{"compound": "cassiterite (SnO₂)", "system": "+1.5% shear strain between [001] and [110]", "method": "HSEsol", "calculated smallest direct gap [eV]": 2.673, "lab value": "unstrained SnO2 (P42/mnm): band gap = 3.6 eV (bulk)"}
{"compound": "YRuAl", "space_group": "P-62m", "method": "HSE06 hybrid DFT", "elastic stiffness coefficient c33 [GPa]": 154.6, "elastic stiffness coefficient c44 [GPa]": 52.54, "Poisson's ratio from the Hill-averaged bulk and shear moduli": 0.354, "v_L (polycrystal) [km s⁻¹]": 5.128, "speed of sound (shear waves, polycrystal) [km s⁻¹]": 2.440, "Debye temperature (elastic) [K]": 308.0}
{"compound": "HfGeO4", "space_group": "I41/amd", "method": "PET-OMat-S (machine-learned potential)", "bulk modulus B [GPa]": 201, "lab value": "HfGeO4 (I41/a): bulk modulus = 242 GPa"}
{"compound": "Tl₂AgRhH₆", "space_group": "P-3m1", "method": "HSE06 hybrid DFT", "electron effective mass [m_0]": 0.46}
{"compound": "InSb", "system": "+3.6% uniaxial strain along [110], other dimensions held", "method": "DFT (PBEsol)", "lowest zone-center optical phonon frequency (negative if imaginary) [cm^-1]": 163.7}
{"compound": "LaCu₂BiO₂Se₂", "space_group": "P4mm", "method": "HSE06 hybrid DFT", "calculated energy gap [eV]": 1.02}
{"compound": "Hf₂TaN", "space_group": "Cmmm", "method": "HSE06 hybrid DFT", "remark": "without LO-TO splitting", "top zone-centre optical mode [cm^-1]": 679}
{"compound": "CuS₂Cl", "space_group": "C222₁", "method": "r2SCAN+D3(BJ)", "calculated energy gap [eV]": 0.97}